{"compound": "non-crystalline Zn₀.₄In₀.₃₆Sn₀.₂₄O₁.₄₂", "method": "r2SCAN+rVV10", "remark": "a learned potential made the glass", "mass density (ρ) [g/cm^3]": 6.422, "E-modulus [GPa]": 109, "average number of nearest neighbors per cation": 5.21, "average bond distance [angstrom]": 2.083, "formation energy [eV atom⁻¹]": -1.70}
{"compound": "non-crystalline Zn₀.₅₁In₀.₃₆Sn₀.₁₃O₁.₃₁", "method": "r2SCAN+rVV10", "remark": "a learned potential made the glass", "mass density (ρ) [g/cm^3]": 6.381, "E-modulus [GPa]": 110, "average number of nearest neighbors per cation": 4.99, "average bond distance [angstrom]": 2.074, "formation energy [eV atom⁻¹]": -1.68}
{"compound": "non-crystalline ZrHfOx (Zr:Hf = 88:12)", "method": "r2SCAN+rVV10", "remark": "a learned potential made the glass", "mass density (ρ) [g/cm^3]": 6.076, "E-modulus [GPa]": 136, "average number of nearest neighbors per cation": 6.59, "average bond distance [angstrom]": 2.135, "formation energy [eV atom⁻¹]": -3.67}
{"compound": "non-crystalline Si₀.₁₂Te₀.₈Se₀.₀₈", "method": "r2SCAN+rVV10", "remark": "a learned potential made the glass", "mass density (ρ) [g/cm^3]": 5.177, "E-modulus [GPa]": 18.7, "mean coordination number (MCN)": 2.37, "average bond distance [angstrom]": 2.679, "formation energy [eV atom⁻¹]": 0.0401}
{"compound": "amorphous Ge40Se52S8", "method": "r2SCAN+rVV10", "remark": "a learned potential made the glass", "mass density (ρ) [g/cm^3]": 4.327, "E-modulus [GPa]": 23.7, "mean coordination number (MCN)": 2.74, "average bond distance [angstrom]": 2.392, "formation energy [eV atom⁻¹]": -0.185}
{"compound": "non-crystalline Zn₀.₂₈Hf₀.₁₄Te₀.₅₈O₁.₇₂", "method": "r2SCAN+rVV10", "remark": "a learned potential made the glass", "mass density (ρ) [g/cm^3]": 5.982, "E-modulus [GPa]": 56.8, "average number of nearest neighbors per cation": 4.37, "average bond distance [angstrom]": 1.991, "formation energy [eV atom⁻¹]": -1.61}
{"compound": "amorphous Si81Al10B9 oxynitride with 75% N", "method": "r2SCAN+rVV10", "remark": "a learned potential made the glass", "mass density (ρ) [g/cm^3]": 2.921, "E-modulus [GPa]": 218, "average number of nearest neighbors per cation": 3.97, "average bond distance [angstrom]": 1.717, "formation energy [eV atom⁻¹]": -1.48}
{"compound": "non-crystalline Y₀.₆₃Sc₀.₂₁Zr₀.₀₉Hf₀.₀₇O₁.₅₈", "method": "r2SCAN+rVV10", "remark": "a learned potential made the glass", "mass density (ρ) [g/cm^3]": 5.250, "E-modulus [GPa]": 122, "average number of nearest neighbors per cation": 6.16, "average bond distance [angstrom]": 2.223, "formation energy [eV atom⁻¹]": -3.80}
{"compound": "amorphous Ni65Zr35", "method": "DFT-r2SCAN", "remark": "a learned potential made the glass", "mass density (ρ) [g/cm^3]": 8.040, "mean coordination number (MCN)": 11.9, "average bond distance [angstrom]": 2.724, "formation energy [eV atom⁻¹]": -0.338}
{"compound": "non-crystalline Al₀.₇₄Hf₀.₂₆O₁.₆₃", "method": "r2SCAN+rVV10", "remark": "a learned potential made the glass", "mass density (ρ) [g/cm^3]": 5.211, "E-modulus [GPa]": 155, "average number of nearest neighbors per cation": 5.08, "average bond distance [angstrom]": 1.901, "formation energy [eV atom⁻¹]": -3.36}
{"compound": "amorphous As27Sb18Si13Te34.4Se7.6", "method": "a learned potential", "mass density (ρ) [g/cm^3]": 4.999, "number of atoms per unit volume [atoms/nm³]": 31.45, "average CN": 2.857}
{"compound": "non-crystalline Al₀.₃₄Hf₀.₃₃Ti₀.₃₃O₁.₈₃", "method": "r2SCAN+rVV10", "remark": "a learned potential made the glass", "mass density (ρ) [g/cm^3]": 5.779, "E-modulus [GPa]": 136, "average number of nearest neighbors per cation": 5.57, "average bond distance [angstrom]": 1.969, "formation energy [eV atom⁻¹]": -3.42}
{"compound": "non-crystalline aluminum yttrium silicon hafnium oxynitride (Y/(Al+Y+Si+Hf) = 0.24, Si/(Al+Y+Si+Hf) = 0.19, Hf/(Al+Y+Si+Hf) = 0.12, N/(N+O) = 0.19)", "method": "r2SCAN+rVV10", "remark": "a learned potential made the glass", "mass density (ρ) [g/cm^3]": 4.498, "E-modulus [GPa]": 134, "average number of nearest neighbors per cation": 4.94, "average bond distance [angstrom]": 1.995, "formation energy [eV atom⁻¹]": -3.00}
{"compound": "a-Co₀.₇Fe₀.₁₂B₀.₁₈", "method": "DFT-r2SCAN", "remark": "a learned potential made the glass", "mass density (ρ) [g/cm^3]": 8.289, "mean coordination number (MCN)": 12.3, "average bond distance [angstrom]": 2.423, "formation energy [eV atom⁻¹]": 0.0293}
{"compound": "non-crystalline hafnium strontium oxynitride (Sr/(Hf+Sr) = 0.38, N/(N+O) = 0.2)", "method": "r2SCAN+rVV10", "remark": "a learned potential made the glass", "mass density (ρ) [g/cm^3]": 7.477, "E-modulus [GPa]": 102, "average number of nearest neighbors per cation": 5.89, "average bond distance [angstrom]": 2.293, "formation energy [eV atom⁻¹]": -3.14}
{"compound": "non-crystalline Ta₀.₅Zr₀.₃Hf₀.₂O₂.₂₅", "method": "r2SCAN+rVV10", "remark": "a learned potential made the glass", "mass density (ρ) [g/cm^3]": 7.587, "E-modulus [GPa]": 122, "average number of nearest neighbors per cation": 6.20, "average bond distance [angstrom]": 2.058, "formation energy [eV atom⁻¹]": -3.34}